First-principles data

Formula & System & Method & Remark & Result \\
\hline
cyclo-C(CHCH2)CH(O)CHCHCH adsorbed on Rh(100) & - & rev-vdW-DF2 & - & net charge of the adsorbed species by Bader analysis -0.60 e; ΔΦ_ads at an area of 1.16 nm² per adsorbate -0.75 eV; highest adsorbate normal-mode frequency (harmonic approximation) 3073 cm⁻¹ \\
adsorbed MoO2I2 on Mo(321) with preadsorbed I at 5.4 atoms/nm² & surface cell area 1.11 nm² & rev-vdW-DF2 & the layer rearranges into a higher form than its reference, and a lower one may exist & net charge of the adsorbed species by Bader analysis -1.93 e; ΔWF on adsorption 0.11 eV; highest adsorbate normal-mode frequency (harmonic approximation) 556 cm⁻¹ \\